Calculated properties

Q: What does RPBE//rev-vdW-DF2 give for dissociation of adsorbed Si3H8 into SiH3SiHSiH3* and H* on Si-terminated Mo3Si(110) bearing 3.7 N(CH3)2 per nm² (lateral cell area: 1.35 nm²) (remark: the layer rearranges into a higher form than its reference, and a lower one may exist; an adsorbate has partly split; the search may have missed a lower arrangement of the layer)?
A: The activation energy from the adsorbed reactant is 0.14 eV and the reverse barrier referenced to the products adsorbed separately is 0.56 eV.

Q: What does rev-vdW-DF2 give for SiH2Cl2 adsorbed on Ru/Si-terminated CsCl-type RuSi(110) precovered with 2.1 tmm per nm² (0.97 nm² cell, tmm: trimethylenemethane) (remark: the surface itself rearranges; the layer rearranges into a higher form than its reference, and a lower one may exist; an adsorbed state may be short-lived; it may split as it lands)?
A: The net QTAIM charge on the adsorbate is -0.13 e, the adsorption-induced work function change is 0.37 eV and the highest-frequency harmonic mode of the adsorbate is 1761 cm⁻¹.